First-principles data

formula; space group; system; method; remark; result
Mg2SnSiN4; I-4; -; GW (G₀W₀@r2SCAN); -; calculated smallest direct gap 4.016 eV
LaCdPO; R-3m; -; GGA-PBEsol; -; lowest optical phonon at the zone centre (negative if imaginary) 67.78 cm⁻¹
Y3Au2Al7; R-3m; -; GGA-PBEsol; -; density of states within about 0.4 eV of the Fermi level 0.380 states/eV per atom
Ca2Co3Cd; R-3m; -; LDA; -; volume 16.0 Å³ per atom
D024 TiPt3; P63/mmc; -; mBEEF; -; calculated band gap 0.00 eV
Ti2VNi3; R-3m; -; PET-OMat-S (machine-learned potential); -; volume 13.1 Å³ per atom
TiNb2Ru4Al; R-3m; -; r²SCAN; -; "elastic constant C33 388.1 GPa; elastic constant C44 126.8 GPa; Poisson's ratio (Hill average) 0.289; longitudinal speed of sound in a polycrystal 6.591 km/s; transverse speed of sound in a polycrystal 3.591 km/s; elastic Debye temperature 485.5 K"
In2SnF6; Fm-3m; -; GGA-PBEsol; -; mean electron effective mass 0.56 electron masses
VIrRhCo; Pmmm; at 2 GPa; AM05; -; "density of states within about 0.2 eV of the Fermi level 0.613 states/eV per atom; mean Fermi velocity 4.140 10⁵ m/s"
Ti6PdIn; Pm-3; at 1.5 GPa; r²SCAN; -; calculated band gap 0.00 eV
TaNb2WCo8; P3m1; -; r²SCAN; -; "density of states within about 0.4 eV of the Fermi level 1.404 states/eV per atom; shear modulus (Hill average) 114.5 GPa; Young's modulus (Hill average) 301.3 GPa; elastic constant C11 470.7 GPa; elastic constant C12 186.0 GPa; elastic constant C13 168.4 GPa"
NbMoS4; P-3m1; -; HSE; doubtful: it includes the strain energy of another functional's geometry; formation energy -1.01 eV per atom